Simulation summary

We ran DFT-LDA on 1T-TiTe2 in P-3m1 and found that its DOS within ~0.2 eV of E$_F$ is 0.492 states/eV per atom and its mean magnitude of the group velocity on the Fermi surface is 4.470 10⁵ m/s.